Simulation summary

surface obtained by adding 4.6 H atoms per nm² to bare Cu(111), recoil ejection of CuH from the surface, CuH kicked as a unit along the outward surface normal, shared ligands included, bound by 9 Cu-Cu, 1 Cu-H and 2 H-Cu bonds, Cu 0.91 Å below the topmost atom, 0.66 nm² supercell, T = 0 K, one 5.276 eV recoil trajectory by r2SCAN molecular dynamics -> z(136.3 fs) − z(0) for CuH 3.51 Å